DFT results

## electron-impact cracking of OsO2 gas to OsO⁺ + O + 2e⁻
B2GP-PLYP-D3(BJ)//ωB97X-D3(BJ) results
remark: not checked against measurements; a ground state's spin is unsure
thermodynamic threshold energy at 0 K: 15.57 eV

## In_Al in CuAl2(001) (θ phase, Al termination, depth 4.7 Å)
rev-vdW-DF2 results
In height above the topmost atoms of the clean surface: -4.66 Å
shift of In from its lattice site: 0.10 Å
distance between In and the closest Cu atom: 2.67 Å
distance between In and the closest Al atom: 2.80 Å
partial charge on In from Bader analysis: -0.13 e
Δr_max (host atoms): 0.18 Å

## non-crystalline In–Ga–Zn oxide with [In]:[Ga]:[Zn] = 4:1:1, O atom (bonded to 2 In and 2 Zn; 3.13 Å from the defect) at an O vacancy (charge 0; the missing O was bonded to 3 In and 1 Zn; nearest metals In at 1.7 Å, In at 2.1 Å, Zn at 2.3 Å, In at 2.4 Å and Zn at 3.3 Å)
LAK on r2SCAN geometries results
remark: such values missed their lab check; a learned potential made the glass; it may ionize in a larger cell; the sign means little, as η is near 1
C_Q (e²qQ/h) of ¹⁷O: -2.46 MHz

## Σ19 (532)[-111] symmetric tilt grain boundary in rock-salt MgO
HSE results
remark: not checked against measurements
W_sep: 1.74 J/m2

## IrAl (Pm-3m), randomly distributed N interstitials, 2.8 per 100 host lattice sites, initially placed at the site picked by a machine-learned interatomic potential
GGA-PBEsol results
remark: the interstitials may not be on their most stable site; many interstitials left their starting site
minimum N–N nearest-neighbor distance: 2.49 Å
closest N···Al contact: 1.83 Å
closest N···Ir contact: 1.97 Å
minimum Al–Al nearest-neighbor distance: 2.78 Å
closest Al···Ir contact: 2.38 Å
minimum Ir–Ir nearest-neighbor distance: 2.71 Å

## gas-phase dissociative electron attachment e⁻ + Ir(Me-amd)(CO) → Ir(Me-amd)⁻ (rearranged) + CO, Me-amd: N,N'-dimethylacetamidinato
ωB97M-V//ωB97X-D3(BJ) results
remark: not checked against measurements; far from the other functionals; includes a large, rough spin-orbit shift
thermodynamic threshold energy at 0 K: 2.17 eV

## gas-phase dissociative ionization e⁻ + ZnMe(OtBu) → Zn(OtBu)⁺ + CH3 + 2 e⁻
ωB97M-V//ωB97X-D3(BJ) results
remark: not checked against measurements
thermodynamic threshold energy at 0 K: 11.27 eV

## K/1H-WSe2 free-standing monolayer with one Se2 double vacancy, both Se atoms of a column removed (one K atom)
HSE06+rVV10 on r2SCAN+rVV10 geometries results
remark: not checked against measurements; the top is a crossing of two electronic states; the highest hop lies on one face, not in the crossing
permeation barrier across the sheet, referenced to the landing site: 5.49 eV

## Si2N2O (Cmc21), nitrogen antisite on the oxygen site, charge state +1, S = 1, approximately Cs symmetry
HSE results
remark: such values missed their lab check; HSE06, which gave the structure, may spread the hole too far; not corrected for spin contamination
spin-spin contribution to the zero-field splitting D: 38802 MHz
unsigned ZFS E value (electron spin dipolar term only): 200 MHz

## clean tungsten (110) surface, reaction Ru(tmm)(CO)3 → C7H5O3Ru* + H* (by C-H scission; Ru(tmm)(CO)3 = tricarbonyl(trimethylenemethane)ruthenium) at a full inhibitor layer of butanethiol (bound by BuSH → C4H9* + S* + ½ H2; 2.7 per nm²), less one molecule per cell,, 1.48 nm² surface unit cell
r2SCAN+rVV10 results
remark: not checked against measurements; no path to this product was searched; other bonds change too; the inhibitors move aside, over an unknown barrier
energy change of reaction from isolated reactants to adsorbed products: -4.20 eV

## amorphous InGaO_x (In/Ga = 1/5), O atom (neighbours Ga at 1.86 Å (which has 4 O), Ga at 1.93 Å (4 O), Ga at 1.94 Å (4 O); 2.1 Å from the defect) at an O vacancy (charge +2; the missing O was bonded to 3 Ga; nearest metals Ga at 2.0 Å, Ga at 2.2 Å, Ga at 2.3 Å, Ga at 3.2 Å and Ga at 3.9 Å)
r2SCAN ΔSCF results
remark: not checked against measurements; a learned potential made the glass; without the cell's charged background, about 0.2 eV higher per unit of positive charge
O 1s chemical shift in binding energy, referenced to the average of all O sites in the defect-free film: 0.89 eV

## gaseous CrO2Br2, name: dibromodioxochromium
ωB97X-D3(BJ) results
Cr partial atomic charge (Hirshfeld): 0.64 e
per-atom O Hirshfeld charge: -0.23 e
per-atom Br Hirshfeld charge: -0.09 e